compound & space group & case & theory & remark & result \\
\hline
monoclinic Al8Mo3 & C2/m & stoichiometric composition, β = 101° & PBEsol + transition-state theory with r2SCAN vibrations & the same calculation in r2SCAN missed its lab check on diffusion in compounds; a lower path may exist & diffusion activation energy Q of Mo along [010] for net transport, not tracer diffusion, at 300 °C 4.44 eV; lg D of Mo parallel to b at 100 °C, mass-transport diffusivity rather than tracer diffusivity, D in cm² s⁻¹ -60.8; lg D of Mo parallel to b at 300 °C, mass-transport diffusivity rather than tracer diffusivity, D in cm² s⁻¹ -39.9; lg D of Mo parallel to b at 400 °C, mass-transport diffusivity rather than tracer diffusivity, D in cm² s⁻¹ -34.1 \\
C & Fd-3m & W on C's site, neutral, 2 unpaired electrons, 1e20 defects/cm³, 300 K, relaxation-time approximation & PBEsol (partly with r2SCAN force constants) + T-matrix and Boltzmann transport & the same calculation in r2SCAN missed its lab check; leaves out scattering by the defect's spin or reorientation; from a small supercell, whose images affect the defect strongly & ν at 50% cumulative κ_L 12 THz; phonon mean free path Λ corresponding to a normalized cumulative thermal conductivity of 50% 120 nm \\
bare NiSi (010) substrate (Pnma axes, b < a, c) & - & surface Ni atom (bonded to 4 Si, and to Se of the adsorbate; 0.1 Å above the adsorbate-free surface's top heavy atom) beside reacted H2Se (split into Se (on Ni and Si) and 2 × H (on Si)), adsorbate coverage of 0.89 per nm² & RPBE ΔSCF on r2SCAN+rVV10 geometries & its lab check passed, but had no case like this; the thin slab distorts; the surface is metastable, as it has a lower form; other products may be lower & Ni 2p3/2 binding energy shift relative to the substrate peak -0.71 eV \\
free pair of neutral helium and antimony atoms & - & lowest-energy spin-unrestricted solution found & scalar-relativistic r2SCAN & - & net number of unpaired spins at a separation of 0.1 Å 1; net number of unpaired spins at a separation of 0.125 Å 1; net number of unpaired spins at a separation of 0.15 Å 1; net number of unpaired spins at a separation of 0.2 Å 1; net number of unpaired spins at a separation of 0.25 Å 1; net number of unpaired spins at a separation of 0.3 Å 1 \\
the gas-phase dissociative electron attachment e⁻ + CF3C≡CF → CF3 + C2F⁻ & - & parent molecule: tetrafluoropropyne & ωB97M-V//ωB97X-D3(BJ) & not checked against measurements & E_th (thermochemical, 0 K) 2.23 eV \\
Sc at the (11-21)[1-100] symmetric tilt boundary in hexagonal close-packed Ru & - & segregant areal density 1.19 nm^-2 & r2SCAN meta-GGA & this method missed its lab check & energy change on moving the solute from its most stable bulk Ru site to the most stable segregation site (negative if bound) -0.58 eV \\
gas-phase reaction GaEt3(thf) → GaEt3 + THF & - & thf: tetrahydrofuran & CCSD(T)//PBE0-D3(BJ) & - & bond dissociation enthalpy at 298 K 64.7 kJ/mol \\
free pair of neutral zirconium and bismuth atoms & - & head-on impact, CM-frame energies, lowest electronic state obtained & scalar-relativistic PBE0 & not checked against measurements & minimum approach distance at an energy of 300 eV 0.999 Å; minimum approach distance at an energy of 1000 eV 0.744 Å; minimum approach distance at an energy of 3000 eV 0.540 Å \\